First-principles data

compound	symmetry	system	method	remark	result
aqueous oxidation of the Si-Si bond of SiF3-SiF3 (a cluster model of silicon) by peracetic acid	-	3 further explicit waters, etchant at 1 mol/L, multistep oxidation	B3LYP-D4/C-PCM	this method missed its lab check	free energy difference at 25 °C between the two points that fix the ωB97M-V barrier (upper minus lower) 18.9 kJ mol⁻¹
amorphous SiO2 with an areal fluorine density of 4.1 atoms/nm²	-	etch step (*O)3SiF + CF4(g) → (*O)2SiF2 + *OCF3 (CF4 breaking the Si-O back bond), at the Si that starts bonded to F at 1.56, O at 1.61, O at 1.62 and O at 1.64 Å, whose 1.64 Å bond breaks, 1.45 nm² cell	r2SCAN+rVV10	one patch of a glass that a learned potential made; one site of one small amorphous model; the surface is metastable, as it has a lower form; so low a frequency is only rough	lower bound on the imaginary frequency of the transition state 175 cm⁻¹
Cl_O defect in a-In-Ga-O (In/Ga = 1/2)	-	at an O site originally bonded to Ga at 1.88 Å, Ga at 1.94 Å, Ga at 2.03 Å, Ga at 2.07 Å	HSE06 (relaxed in HSE06)	a learned potential made the glass; not checked against measurements; one site in one model; includes a lasting rearrangement of the glass	Fermi level, counted upwards from the conduction band minimum, at which the ion takes two electrons and parts into a neutral O vacancy and a distant ion (charge +1) 0.06 eV
Al3 Ru2	I4/mmm, No. 139	vacancy-mediated migration of tantalum, on Al's site, paired with a vacancy of Al	RPBE on r2SCAN geometries	not checked against measurements; a lower, disordered structure isn't counted; activation energies built on it missed their lab check	migration barrier within the (001) plane 1.34 eV; upper bound on the migration barrier for three-dimensional diffusion 3.62 eV; E_saddle,max (solute hops) − E_min (solute–vacancy pair) 1.34 eV
amorphous oxide of In and Zn in the atomic ratio 5:1	-	O atom (bonded to 4 In; 3.68 Å from the defect) at interstitial H (charge -1; as a hydroxyl; nearest metals In at 2.4 Å, Zn at 2.5 Å, In at 2.7 Å, In at 2.9 Å and In at 2.9 Å)	LAK on r2SCAN geometries	such values missed their lab check; a learned potential made the glass; it may ionize in a larger cell; metals trap two of the electrons, and in HSE06 such forms are almost never as stable as charge +1	electric quadrupole coupling constant C_Q of the O-17 nucleus 1.66 MHz
adsorbate-free AlN(10-10)	-	ordered monolayer of the phosphonic acid C6H7O3P (R-PO(OH)2 → RPO3H* + H*, R = phenyl, H* on a surface anion)	r2SCAN+rVV10 on rev-vdW-DF2 geometries	this kind of calculation missed its lab check; at one density or more, protons moved, so the layer isn't quite the equation's product; at one density or more, the molecules pull a cation off the surface, and may etch it	surface density that minimises the energy per adsorbed molecule (2.59, 3.24 and 4.32 compared) 3.24 molecules/nm²
non-crystalline In–Ga–Zn oxide with [In]:[Ga]:[Zn] = 1:3:6	-	H atom (neighbours Zn at 1.59 Å (which has 3 O), Zn at 1.73 Å (4 O), Ga at 2.13 Å (3 O); nearest O at 2.43 and 2.59 Å) at an O vacancy with one H 2.3 Å away (charge 0; as H on metal; the missing O was bonded to 1 Ga and 2 Zn; the metals nearest to the vacant site are Ga at 1.7 Å, Zn at 1.8 Å, Zn at 2.2 Å, Zn at 2.6 Å and Ga at 3.2 Å)	HSE06 on r2SCAN geometries	a learned potential made the glass; this form is never the stable one in HSE06	s-like net spin within the atom's PAW radius 0.052 electrons
Al7 B1 N8	Cm, No. 8	Re_B defect, an ordered alloy	r2SCAN with HSE06 band edges	a charge may not be stable	highest stable defect charge state 4 e
c-Si	-	Au_Si–O_i, net spin 1 μB at charge 0 and 0 μB at charge -1	DD-r2SCAN	such values missed their lab check	emission FWHM at 0 K for electron capture in charge state 0 0.11 eV; emission linewidth at 0 K for hole capture by the -1 charge state 0.11 eV
B1 MgO	-	Sb_i defect, in the lowest form on its migration path	r²SCAN	not checked against measurements	lowest eigenvalue of the elastic dipole tensor in charge state -1, with the Fermi level at the VBM (positive for lattice expansion) 48.1 eV; second-largest principal value of the elastic dipole tensor P_ij at q = -1 with the Fermi level at the valence band edge (positive sign for expansion) 58.9 eV; maximum principal elastic dipole, charge -1, E_F − E_VBM = 0 (positive for expansion) 58.9 eV
bond scission in Al(CH3)3* to give Al(CH3)2* and CH3* on Al-terminated RuAl(100) with a pre-existing F adlayer of 14.9 atoms per nm²	-	1.07 nm² cell	harmonic transition-state theory on optB88-vdW//rev-vdW-DF2	the same calculation in rev-vdW-DF2 missed its lab check on clean surfaces' barriers; the surface itself rearranges; any barrier to entering the layer is left out	log10 of the reactive uptake coefficient at 300 °C, excluding site blocking by the layer -2.7
wurtzite GaN	P63mc, No. 186	Sc_Ga–N_i, net spin 1 μB at charge +2 and 2 μB at charge +1	DD-r2SCAN	-	transition level ε(+2/+1) measured from the VBM 0.61 eV; transition level ε(+2/+1) measured down from the CBM 3.08 eV
bare hexagonal La2O3(0001)	-	F atom (in F5Mo; bonded to Mo, and to 2 La of the surface; F-Mo 1.93 Å, F-surface La 2.84 to 2.87 Å; one of 2 alike) of reacted MoF6 (split into F5MoO (with O from the slab, on La) and F (on La)), coverage 0.83 per nm²	HSE06 ΔSCF on r2SCAN+rVV10 geometries	not checked against measurements; other products may be lower; a little less sure, as it converged slowly	ΔBE(F 1s) vs. F bonded to Mo in MoF6(g) -2.24 eV
zincblende SiGe	-	Au_Si defect, an ordered alloy, charge +1, spin 1, about C1 symmetry, nucleus: Ge with 3 Si at 2.38 to 2.41 Å and 1 Au at 2.49 Å, 2.49 Å from the atom with the most spin	r2SCAN on HSE06 geometries	the ground state is unsure	Voronoi atomic spin population ρ 0.210 electrons
an O vacancy near the interface of SiO2 on the polar faces of Al0.25Ga0.75N	-	1.0 Å into the amorphous SiO2 from interface 1, the metal face, (0001), of Al0.25Ga0.75N against SiO2, at a site bonded to 1 Al + 1 Si	HSE	one site in one model; a metastable level; this method missed its lab check; includes rebonding	vertical charge transition level above the Al0.25Ga0.75N VBM (charge +1 → 0) 3.48 eV; ionic relaxation energy in charge state 0 after a vertical transition from charge state +1 1.63 eV; vertical charge transition level above the Al0.25Ga0.75N VBM (charge 0 → +1) 0.37 eV; ionic relaxation energy in charge state +1 after a vertical transition from charge state 0 1.49 eV; 1D configuration coordinate offset ΔQ, charge states +1/0 3.9 amu^½ Å
amorphous HfO2 with an unpassivated surface	-	etch step *HfF + HF(g) → *HfF-F + H (on 1 O), where F is shared with Hf (HF splitting its H-F bond; once the site has reacted with 1 HF), 1.19 nm² cell	HSE06-D3(BJ)//r2SCAN+rVV10	not checked against measurements; one patch of a glass that a learned potential made	E(TS) − E(adsorbed state) 0.43 eV; energy of the transition state relative to the isolated reactants -0.09 eV; barrier height for the reverse reaction 0.28 eV
atomic H adsorbed on Si-terminated TaSi2(10-12) precovered with 7.9 N per nm²	-	1.53 nm² cell	rev-vdW-DF2	the surface itself rearranges; the search may have missed a lower arrangement of the layer; may include a further rebuilding of the surface	shortest interfacial H–Si bond, adsorbate H to surface Si 1.49 Å
amorphous oxide of In and Zn in the atomic ratio 1:1	-	In atom (with a share of the trapped electrons; neighbours O at 2.12, 2.19 and 2.29 Å; nearest metal Zn at 2.90 Å; 3.8 Å from the defect) at interstitial H (charge -1; as a hydroxyl; nearest metals Zn at 2.3 Å, Zn at 2.5 Å, In at 2.8 Å, Zn at 3.3 Å and In at 3.3 Å)	r²SCAN	such values missed their lab check, which had only other elements; a learned potential made the glass; it may ionize in a larger cell; metals trap two of the electrons, and in HSE06 such forms are almost never as stable as charge +1	C_Q(¹¹⁵In) 233 MHz; electric-field-gradient (EFG) asymmetry η 0.72
substitution step from [CrO2(OH)2] + C6H8O7 to [CrO2(C6H7O7)(OH)] + H2O in water	-	ligand, in any protonation state: citrate	ωB97M-V/SMD//B3LYP-D4 with 12 explicit outer waters	not checked against measurements, and ωB97M-V/SMD's mean absolute error on binding constants is 2.5 log units; a species often fell apart among outer waters	decimal logarithm of the equilibrium constant K at 25 °C -3.1; standard Gibbs free energy of reaction at 25 °C 17.5 kJ mol⁻¹
single Sb adatom at a triangular-microfacet step edge (B step) on the (111) face of Rh	-	-	GGA-PBEsol	-	adatom energy at the step bottom relative to the terrace -0.781 eV
amorphous oxide of In and Zn in the atomic ratio 1:2	-	In atom (neighbours O at 2.08, 2.13, 2.18, 2.19, 2.25 and 2.31 Å; nearest metal Zn at 3.04 Å), defect-free, quenched sample 6	HSE06 ΔSCF on r2SCAN geometries	not checked against measurements; a learned potential made the glass	core-electron binding energy shift ΔCEBE of In 3d from the In mean in the defect-free film -0.32 eV
low-density a-InGaZnO4 (ρ = 5.53 g/cm³)	-	O atom (bonded to 1 In and 2 Ga; 3.85 Å from the defect) at two interstitial H from a split H2 (charge 0; as one H on metal and a hydroxyl; the metals nearest to either H are Zn at 1.7 Å, Zn at 1.7 Å, Zn at 2.3 Å, Ga at 2.4 Å and Ga at 2.6 Å)	HSE06 on r2SCAN geometries	such values missed their lab check; a learned potential made the glass	electric quadrupole coupling constant C_Q of the O-17 nucleus 6.39 MHz
4H-SiC	P63mc, No. 186	vanadium substituting for silicon paired with a silicon monovacancy, on the hexagonal site of Si and the quasi-cubic site of Si, net spin 1 μB at charge -2 and 0 μB at charge -3	r²SCAN	the spin is unsure; may be a broken-symmetry spin state; such values missed their lab check	emission linewidth at 0 K for hole capture by the -3 charge state 0.34 eV
tetragonal GeO2	-	Ag_Ge defect, charge 0, spin 1/2, about D2h symmetry, nucleus: O with 2 Ge at 1.82 Å and 1 Ag at 2.05 Å, 2.05 Å from the atom with the most spin, mean of 2 alike	HSE	-	atomic p spin population ρ_p (PAW sphere) 0.153 electrons
the gas-phase oxidative addition RuCl2(CO)2 + CH3OH → RuH(CH3O)Cl2(CO)2	-	-	ωB97M-V//ωB97X-D3(BJ)	-	κ_Eckart (highest TS, 100 °C) 1.8; κ_Eckart (highest TS, 200 °C) 1.4; κ_Eckart (highest TS, 300 °C) 1.3; κ_Eckart (highest TS, 400 °C) 1.2
Aurivillius-phase SrBi2Ta2O9	Cmc21	P on Bi's site	HSE	a further charge may be stable	highest stable defect charge state 2 e; lowest value of q among the stable charge states 0.00 e
NH4⁺-assisted In–O cleavage by aqueous HF2⁻ in the In(OH)2(H2O)-OIn(OH)2(H2O) model of In2O3	-	3 further explicit waters, etchant at 1 mol/L, its parts already together, a path on which the metal first binds the new group	PBE0-D3(BJ)/SMD//B3LYP-D4	this method missed its lab check; the metal has fewer neighbors than in many solids, so may react far more easily than its film; the metal may hold too few waters; ωB97M-V's barriers on metals are below measured ones; forms with a further bridge, which can be much lower, were left out	Gibbs energy of activation at 25 °C taken as the largest increase from the reactants or any preceding minimum on or off the reaction path 46.2 kJ mol⁻¹; log10 k (Eyring, per bond, k in s⁻¹, 25 °C, 1 M preassociated etchant) 4.7
bare β-Si3N4(0001)	-	band of the rock of CH3 bonded to C (mixed with the rock of CH3 bonded to N; rock of CH2 bonded to C and N; the 2nd highest in wavenumber of 3 such; 3 modes per cell) at the reacting site after the step Hf(NEtMe)4 → Hf(NEtMe)3* + NEtMe*, 1.5 nm² cell	GGA-PBEsol	not checked against measurements; the product may have lower forms; rough, from few k-points	sum of the two in-plane components of the infrared intensity per cell 51 km/mol
polar orthorhombic (Pca2_1) ZrO2, Ca on 3.12% of cation sites, compensating O vacancies on 1.56% of O sites, uncompensated O vacancies on 3.12% of O sites	-	stress-free, one quasi-random Zr31CaO61 cell, uniform polarization reversal through the tetragonal structure	LDA	the same calculation in r2SCAN+rVV10 missed its lab check; real films switch at far lower fields	intrinsic coercive field from max. dE/dP along the path, forward switching 9.7 MV/cm; ideal coercive field from the steepest point of the switching energy profile, backward 7.8 MV/cm
formation of Ni(CH2CHCH2)(CH2CHCH)* and H* from Ni(CH2CHCH2)2* on the Ni/Si-terminated NiSi(111) slab with Ni preadsorbed at an areal density of 7.8 nm⁻²	-	1.16 nm² cell	harmonic transition-state theory on optB88-vdW//rev-vdW-DF2	the same calculation in rev-vdW-DF2 missed its lab check on clean surfaces' barriers; an adsorbed state may be short-lived; the barrier may be far too high, as the path may not begin at the reactant's lowest pose; a lower path, on which other bonds change too, may exist; may be too fast, as any rise to the separated fragments isn't counted	log10(k_1/s⁻¹), forward step, T = 200 °C 1.5; log10(k_1/s⁻¹), forward step, T = 300 °C 3.4; log10(k_1/s⁻¹), forward step, T = 400 °C 4.8
Cd1 Mg3 Te4	P-43m, No. 215	Sb_Cd defect, an ordered alloy	r2SCAN+rVV10	-	nearest-neighbour Sb–Te distance, charge state -1 2.98 Å; Sb dopant offset from the lattice site at q = -1 1.14 Å
beta-Ga2O3	C2/m, No. 12	Li_Ga–Si_Ga, charge 0, at a 4-fold site of Ga, C1 symmetry, local vibrational mode: the highest of 3, mainly a stretch of O-Si	r²SCAN	its lab check passed, but had no case like this	harmonic vibrational frequency 985 cm⁻¹; harmonic wavenumber for ²⁸Si → ³⁰Si isotopic substitution at the Si atom of the defect 973 cm⁻¹; harmonic LVM frequency with one ¹⁶O located 1.60 Å from the defect Si replaced by ¹⁸O 953 cm⁻¹